Computed values

optB88-vdW run on Zr3TaTe8 [R-3m], neutral Zr vacancy, 24-atom cell finished: DOS near EF (about ±0.4 eV) = 0.523 states/eV per atom
r2SCAN+SOC run on Ta₄W₃ [R-3m], Ta-site Zr (Zr_Ta) (next to 4 Ta and 4 W), 1 in 16 finished: DOS near EF (about ±0.4 eV) = 0.853 states/eV per atom